Calculated properties

## alpha-quartz SiO2 in P3221, Zr on Si's site next to a vacancy of Si, net spin 1 μB at charge +1 and 0 μB at charge 0
HISS results
remark: this method missed its lab check
charge-state transition level (+1/0) referenced to the VBM: 1.69 eV
donor ionization energy (+1/0): 7.28 eV

## ordered Hf0.5Zr0.5O2 in Pc, Ta_{Hf}, total magnetization (μB): 1 for q = 0, 2 for q = -1
r2SCAN meta-GGA results
remark: this method missed its lab check
acceptor ionization energy (0/-1): 4.22 eV
charge-state transition level (0/-1) under the CBM: 0.25 eV

## baddeleyite-type hafnia, O_{i}–H_{i} complex, total spin moment of 1 μB in the -2 charge state and 0 μB in the -3 charge state, with a metastable structure in the -3 charge state
DD-r²SCAN results
remark: one charge is never the lowest (negative U); the pair isn't bound at some charges
charge-state transition level (-2/-3) referenced to the VBM: 4.04 eV
charge-state transition level (-2/-3) under the CBM: 2.54 eV

## 4H-SiC in P63mc, B on C's site next to vanadium (V, which isn't a vacancy) on Si's site, in its lowest form at each charge
r2SCAN meta-GGA results
remark: the pair may not be bound; not checked against measurements
charge-state transition level (-1/-2) referenced to the VBM: 2.58 eV
linear pressure coefficient of ε(-1/-2) − E_VBM: 14 meV/GPa
linear pressure coefficient of E_CBM − ε(-1/-2): -12 meV/GPa

## sapphire (aluminum oxide), Y_{Al}–Mg_{Al} complex, lowest-energy configuration for each charge state
HSEsol results
remark: not checked against measurements
charge-state transition level (+1/0) referenced to the VBM: 0.34 eV
linear pressure coefficient of ε(+1/0) − E_VBM: -12 meV/GPa
linear pressure coefficient of E_CBM − ε(+1/0): 62 meV/GPa